Calculated properties

crystal; space group; functional; remark; ΔH_mix relative to ZrCo₅ (F4̄3m) and ZrFe₅ (F4̄3m) [meV atom⁻¹]
ZrFe₃Co₂; Imm2, no. 44; r2SCAN+rVV10; doubtful: the cell and its end members may not have kept one structure; -41.65